1. Na₂Se₂ (space group P6₃/mmc), electron carriers: HSE06+SOC Seebeck coefficient at 600 K (doping 1e+18 per cm³) -461 μV/K, Seebeck coefficient at 600 K (doping 1e+19 per cm³) -268 μV/K, Seebeck coefficient at 600 K (doping 1e+20 per cm³) -112 μV/K
2. Zr₅Ni₄Al (space group P4/m): r2SCAN meta-GGA vibrational free energy (50 K) 30 meV/atom, vibrational free energy (100 K) 26 meV/atom, vibrational free energy (200 K) 7 meV/atom, vibrational free energy (298 K) -23 meV/atom, vibrational free energy (600 K) -158 meV/atom, vibrational free energy (1000 K) -397 meV/atom